Calculated properties

Compound	Space group	Functional	Result	experiment
Nb4Al(001) slab	#139	r2SCAN	γ_surf 2.2 J m⁻²	-
Ac2CuTl	#123	PBEsol	magnetic moment per atom 0.0 Bohr magnetons per atom	-
ZnFeSi2O6	#15	r2SCAN+U	magnetic moment per atom 0.0 Bohr magnetons per atom	-
TaCoGa8	#221	r2SCAN	magnetic moment per atom 0.0 Bohr magnetons per atom	-
Hf3Ir2Si3	#63	PBE	heat of formation -1.0 eV/atom	-
Cs2MnF6 (cesium hexafluoromanganate(IV))	#225	r2SCAN	heat of formation -3.0 eV/atom	-
IrSeBr	#186	r2SCAN	crystal density 8.02 g/cc; decomposition energy (negative if stable) 30 meV per atom; cohesive energy (E_coh) 4.02 eV/atom	-
Na2O2 (sodium peroxide)	#189	r2SCAN	O2 release energy 1.43 eV per molecule; first-step weight loss due to O2 release 20.5 %	-
Sr2CrRuO6	#36	r2SCAN	calculated smallest direct gap 0.82 eV	-
CaBi2Te2S2	#166	HSE06 with spin-orbit coupling	minimum direct gap minus fundamental gap from HSE06 with spin-orbit coupling 0.00 eV; decrease in the HSE06 bandgap on including SOC 1.04 eV	-
Mn(SeO3)2	P21/c	r2SCAN	magnetic moment per atom 0.0 Bohr magnetons per atom	-
BaSbN	Pnma	r2SCAN+rVV10	atomic volume 26 Å^3/atom	-
HgTe (mercuric telluride)	#223	r2SCAN	heat of formation -0.1 eV/atom	HgTe (F-43m): formation enthalpy -33.9 kJ/mol, or -0.176 eV/atom (298 K)
Cu2S (cuprous sulfide)	#225	r2SCAN+rVV10	crystal density 6.34 g/cc; decomposition energy (negative if stable) 95 meV per atom; cohesive energy (E_coh) 3.91 eV/atom	density 5.6 g/cm³ (β, cubic CaF2 type); Cu2S (phase not stated): cohesive energy 3.55 eV per atom (heats of formation)
K3Au3Bi2	P63mc	r2SCAN+rVV10	magnetic moment per atom 0.0 Bohr magnetons per atom	-
RbAg2BS3	#59	r2SCAN	heat of formation -0.6 eV/atom	-
CuBeS2	#122	r2SCAN+rVV10	crystal density 3.61 g/cc; decomposition energy (negative if stable) 85 meV per atom; cohesive energy (E_coh) 4.22 eV/atom; DOS at the Fermi level 0.63 per eV per atom	-
CsIrAuAs	P4/nmm	r2SCAN	magnetic moment per atom 0.0 Bohr magnetons per atom	-
CsFeSeF	#46	r2SCAN	magnetic moment per atom 0.0 Bohr magnetons per atom	-
Ba2PbTeO6	C2/m	HSE06	magnetic moment per atom 0.0 Bohr magnetons per atom	-
ReNClF5	#11	r2SCAN+rVV10	magnetic moment per atom 0.0 Bohr magnetons per atom	-
CaAu2F12	P-4m2	DD-r2SCANH with spin-orbit coupling	DD-r2SCANH minimum direct gap minus fundamental gap 0.10 eV	-
Y8As3I8	R-3m	PBE	atomic volume 36 Å^3/atom	-
Cs3AuSn2Sb2	#35	r2SCAN	atomic volume 51 Å^3/atom	-
ordered CoGe0.25Si0.75	#146	PBE	heat of formation -0.5 eV/atom	-
CaZnGe	P63/mmc	PBE	atomic volume 22 Å^3/atom	-
Cs2TaOF5	#107	r2SCAN+rVV10	atomic volume 21 Å^3/atom	-
BaMnO2	I-42d	r2SCAN	atomic volume 16 Å^3/atom	-
Ru3SnGeS2	#166	r2SCAN	crystal density 7.90 g/cc; decomposition energy (negative if stable) 208 meV per atom; cohesive energy (E_coh) 4.77 eV/atom; DOS at the Fermi level 0.24 per eV per atom	-
PtAu	#160	r2SCAN	magnetic moment per atom 0.0 Bohr magnetons per atom	-
Ca2(BH4)3Cl	#20	DD-r2SCANH	calculated band gap 8.6 eV	-
Mg2Be5Se2I10	#1	r2SCAN	heat of formation -0.8 eV/atom	-